Simulation summary

1. diamond cubic Si in #227, Na-Zn pair (Na_{i}–Zn_{Si}), charge state -1: r2SCAN (remark: such values missed their lab check; one k-point can split like atoms by about 0.3 eV; the frozen core may make Si's shifts 10 to 20% too large) initial-state Si 2p core-level binding-energy shift relative to the perfect crystal, averaged over 3 atoms 2.3 Å from the defect center -0.86 eV, initial-state Si 2p core-level binding-energy shift relative to the perfect crystal, averaged over 3 atoms 3.2 Å from the defect center -0.12 eV, defect-induced change in the 2p binding energy of one silicon atom 3.5 Å from the center of the defect (initial-state model, relative to the perfect crystal) -1.03 eV, initial-state Si 2p core-level binding-energy shift relative to the perfect crystal, averaged over 3 atoms 3.7 Å from the defect center -0.08 eV, initial-state Si 2p core-level binding-energy shift relative to the perfect crystal, averaged over 2 atoms 4.0 Å from the defect center -0.38 eV, initial-state Si 2p core-level binding-energy shift relative to the perfect crystal, averaged over 3 atoms 4.8 Å from the defect center -0.41 eV
2. 4H-CSi in #186, P-O pair (P_{C}–O_{C}), 4H polytype, +1 charge state, C site with 4 Si neighbors at 1.89 Å: r2SCAN (remark: such values missed their lab check; the frozen core may make Si's shifts 10 to 20% too large) defect-induced change in the 2p binding energy of one silicon atom 1.8 Å from the center of the defect (initial-state model, relative to the perfect crystal) 0.36 eV, initial-state Si 2p core-level binding-energy shift relative to the perfect crystal, averaged over 2 atoms 2.3 Å from the defect center 0.88 eV, initial-state Si 2p core-level binding-energy shift relative to the perfect crystal, averaged over 2 atoms 2.5 Å from the defect center 0.42 eV, defect-induced change in the 2p binding energy of one silicon atom 3.0 Å from the center of the defect (initial-state model, relative to the perfect crystal) 0.42 eV, defect-induced change in the 2p binding energy of one silicon atom 3.3 Å from the center of the defect (initial-state model, relative to the perfect crystal) 0.40 eV, defect-induced change in the 2p binding energy of one silicon atom 3.6 Å from the center of the defect (initial-state model, relative to the perfect crystal) 0.42 eV
3. N2OSi2 in #36, H-vacancy pair (H_{i}–V_{O}), charge state -1: r2SCAN (remark: such values missed their lab check; the frozen core may make Si's shifts 10 to 20% too large) defect-induced change in the 2p binding energy of one silicon atom 1.1 Å from the center of the defect (initial-state model, relative to the perfect crystal) -1.30 eV, defect-induced change in the 2p binding energy of one silicon atom 1.9 Å from the center of the defect (initial-state model, relative to the perfect crystal) -1.01 eV, defect-induced change in the 2p binding energy of one silicon atom 3.1 Å from the center of the defect (initial-state model, relative to the perfect crystal) -0.67 eV, defect-induced change in the 2p binding energy of one silicon atom 3.4 Å from the center of the defect (initial-state model, relative to the perfect crystal) -0.62 eV, defect-induced change in the 2p binding energy of one silicon atom 3.7 Å from the center of the defect (initial-state model, relative to the perfect crystal) -0.80 eV, initial-state Si 2p BE shift vs. pristine bulk (one atom at 3.9 Å from the defect center, lower-valued of 2 distinct environments there) -0.91 eV
4. beta-N4Si3 in #176, vacancy-C pair (V_{N}–C_{Si}), q = -1, 3-fold coordinated N site, host N–Si bond lengths 1.73–1.74 Å: r2SCAN (remark: such values missed their lab check; the frozen core may make Si's shifts 10 to 20% too large) defect-induced change in the 2p binding energy of one silicon atom 4.4 Å from the center of the defect (initial-state model, relative to the perfect crystal) -0.66 eV, defect-induced change in the 2p binding energy of one silicon atom 5.1 Å from the center of the defect (initial-state model, relative to the perfect crystal) -0.59 eV
5. α-quartz O2Si, O-Sn pair (O_{i}–Sn_{Si}), charge state 0: r2SCAN (remark: such values missed their lab check) defect-induced change in the 2p binding energy of one silicon atom 3.0 Å from the center of the defect (initial-state model, relative to the perfect crystal) -0.21 eV, defect-induced change in the 1s binding energy of one oxygen atom 3.0 Å from the center of the defect (initial-state model, relative to the perfect crystal) -0.11 eV, defect-induced change in the 1s binding energy of one oxygen atom 3.1 Å from the center of the defect (initial-state model, relative to the perfect crystal) -0.07 eV, defect-induced change in the 1s binding energy of one oxygen atom 3.2 Å from the center of the defect (initial-state model, relative to the perfect crystal) 0.27 eV, defect-induced change in the 1s binding energy of one oxygen atom 3.5 Å from the center of the defect (initial-state model, relative to the perfect crystal) 0.15 eV, defect-induced change in the 2p binding energy of one silicon atom 3.6 Å from the center of the defect (initial-state model, relative to the perfect crystal) -0.01 eV
6. zinc-blende SiGe in F-43m, Sb on Si's site, an ordered alloy, charge +1: r2SCAN (remark: such values missed their lab check; one k-point can split like atoms by about 0.3 eV; the frozen core may make Si's shifts 10 to 20% too large) initial-state Si 2p core-level binding-energy shift relative to the perfect crystal, averaged over 12 atoms 4.0 Å from the defect center 0.28 eV